DFT results

- Al5As4LiS2 [Pmc21]: r2SCAN+rVV10 volume 22 Å³ per atom